DFT results

Task: estimate the PBEsol+D4 result for trigonal Te in P3121 (-4.5% uniaxial strain along [1-100], other dimensions held).
Answer: strain energy E$_{s}$ 14.97 meV per atom and stress along the uniaxial loading direction (positive for tension) -3.710 GPa

Task: estimate the PET-OMat-S (machine-learned potential) result for monoclinic Fe$_{3}$Co$_{3}$PtNi$_{5}$ in Pm (+2.4% [001] uniaxial strain).
Answer: strain energy E$_{s}$ 3.380 meV per atom and stress along the uniaxial loading direction (positive for tension) 3.920 GPa

Q: What does PBE give for beta-NaFeO2-type ZnGeN$_{2}$ (ε$_{biax}$ = +1% in the (001) plane)?
A: The strain energy E$_{s}$ is 2.353 meV per atom and the mean in-plane stress σ$_{∥}$ (positive = tensile) is 3.576 GPa.

Task: estimate the PET-MAD-S 1.6 (machine-learned potential) result for a sheet of NbW$_{2}$S$_{6}$ (uniaxially strained by -2.4% along a shortest lattice vector).
Answer: strain energy E$_{s}$ 6.471 meV per atom and uniaxial membrane stress (negative in compression) -2.911 N/m

Task: estimate the PET-OMAD-S+D3(BJ) (machine-learned potential) result for hexagonal BaAlBO$_{3}$F$_{2}$ in P$\bar{6}$2c (-0.75% [0001] uniaxial strain).
Answer: strain energy E$_{s}$ 0.188 meV per atom and stress along the uniaxial loading direction (positive for tension) -0.689 GPa

Q: What does PBE give for pyrochlore In$_{2}$Ge$_{2}$O$_{7}$ (ε$_{biax}$ = +1% in the (110) plane)?
A: The strain energy E$_{s}$ is 1.978 meV per atom and the mean in-plane stress σ$_{∥}$ (positive = tensile) is 2.825 GPa.

Q: What does PBE+D3(BJ) give for In3GaTe2Se2 in Cm (-1.5% uniaxial strain along [100])?
A: The strain energy E$_{s}$ is 0.708 meV per atom and the stress along the uniaxial loading direction (positive for tension) is -0.373 GPa.

Task: estimate the PBEsol result for wolframite-type ScTaO$_{4}$ ((100)-plane biaxial strain: +1.6%, cell clamped out of plane).
Answer: strain energy E$_{s}$ 6.356 meV per atom and mean in-plane stress σ$_{∥}$ (positive = tensile) 6.022 GPa

Q: What does PET-OMAD-S (machine-learned potential) give for monoclinic Hf$_{3}$ZrTa$_{2}$N$_{6}$ in C2 (-1.2% [001] uniaxial strain)?
A: The strain energy E$_{s}$ is 1.867 meV per atom and the stress along the uniaxial loading direction (positive for tension) is -4.527 GPa.

Task: estimate the MACE-MPA-0 (machine-learned potential) result for trigonal TaSiC$_{2}$ in P3m1 (ε$_{biax}$ = +3% in the (0001) plane).
Answer: strain energy E$_{s}$ 12.47 meV per atom and mean in-plane stress σ$_{∥}$ (positive = tensile) 5.176 GPa

Task: estimate the CHGNet 0.3.0 (machine-learned potential) result for monoclinic SnGe$_{3}$Si$_{2}$N$_{8}$ in Pm (ε$_{biax}$ = +0.8% in the (001) plane).
Answer: strain energy E$_{s}$ 1.090 meV per atom and mean in-plane stress σ$_{∥}$ (positive = tensile) 1.648 GPa

Q: What does PET-OMat-S+D3(BJ) (machine-learned potential) give for monoclinic YSc$_{2}$Ga$_{3}$N$_{6}$ in C2 ((010)-plane biaxial strain: +1.5%, cell clamped out of plane)?
A: The strain energy E$_{s}$ is 6.980 meV per atom and the mean in-plane stress σ$_{∥}$ (positive = tensile) is 6.517 GPa.

Q: What does PET-OMat-S (machine-learned potential) give for T′-phase La$_{2}$CuO$_{4}$ (+3.6% [110] uniaxial strain)?
A: The strain energy E$_{s}$ is 13.46 meV per atom and the stress along the uniaxial loading direction (positive for tension) is 8.245 GPa.

Task: estimate the PET-OMat-S+D3(BJ) (machine-learned potential) result for Al8Se5S3 in Pm (+2.4% biaxial strain in the (001) plane, other dimensions held).
Answer: strain energy E$_{s}$ 9.804 meV per atom and mean in-plane stress σ$_{∥}$ (positive = tensile) 2.652 GPa

Q: What does rev-vdW-DF2 give for rhombohedral Zn$_{3}$GeO$_{4}$ in R3m (ε$_{biax}$ = +1% in the (0001) plane)?
A: The strain energy E$_{s}$ is 1.637 meV per atom and the mean in-plane stress σ$_{∥}$ (positive = tensile) is 2.262 GPa.

Q: What does non-SCC DFTB (tight binding) give for orthorhombic SiO$_{2}$ in Ima2 ((001)-plane biaxial strain: -3.6%, cell clamped out of plane)?
A: The strain energy E$_{s}$ is 17.15 meV per atom and the mean in-plane stress σ$_{∥}$ (positive = tensile) is -4.506 GPa.

Task: estimate the PBE result for Th2S3-type Ti$_{2}$O$_{3}$ in Pnma ((001)-plane biaxial strain: +3%, cell clamped out of plane).
Answer: strain energy E$_{s}$ 26.52 meV per atom and mean in-plane stress σ$_{∥}$ (positive = tensile) 14.74 GPa

Q: What does PET-OMat-S (machine-learned potential) give for cubic SnSi$_{7}$ in P$\bar{4}$3m (+1% [110] uniaxial strain)?
A: The strain energy E$_{s}$ is 0.737 meV per atom and the stress along the uniaxial loading direction (positive for tension) is 1.177 GPa.

Task: estimate the LDA result for hexagonal Lu$_{3}$CuS$_{3}$Te$_{2}$ in P$\bar{6}$2m (ε$_{biax}$ = +3% in the (10$\bar{1}$0) plane).
Answer: strain energy E$_{s}$ 6.297 meV per atom and mean in-plane stress σ$_{∥}$ (positive = tensile) 1.054 GPa

Task: estimate the Stillinger-Weber (force field) result for monoclinic CdZnSe$_{2}$ in Cm (ε$_{biax}$ = -2.4% in the (001) plane).
Answer: strain energy E$_{s}$ 10.51 meV per atom and mean in-plane stress σ$_{∥}$ (positive = tensile) -2.796 GPa

Q: What does MACE-MPA-0+D3(BJ) (machine-learned potential) give for trigonal Mo$_{2}$SSe$_{2}$Te in P3m1 (ε$_{biax}$ = +0.5% in the (0001) plane)?
A: The strain energy E$_{s}$ is 0.581 meV per atom and the mean in-plane stress σ$_{∥}$ (positive = tensile) is 0.884 GPa.

Task: estimate the revPBE result for tetragonal PbTiO$_{3}$ in P4mm (ε$_{biax}$ = -1.2% in the (100) plane).
Answer: strain energy E$_{s}$ 1.377 meV per atom and mean in-plane stress σ$_{∥}$ (positive = tensile) -1.303 GPa

Q: What does non-SCC DFTB+LJ (tight binding) give for a sheet of MoS2 (+1.5% uniaxial strain in its plane, at right angles to a shortest lattice vector, other dimensions held)?
A: The strain energy E$_{s}$ is 3.376 meV per atom and the uniaxial membrane stress (negative in compression) is 2.308 N/m.

Q: What does PBE+D3(BJ) give for tetragonal InGa$_{2}$As$_{3}$ in I$\bar{4}$m2 (ε$_{biax}$ = +2.4% in the (001) plane)?
A: The strain energy E$_{s}$ is 7.924 meV per atom and the mean in-plane stress σ$_{∥}$ (positive = tensile) is 2.034 GPa.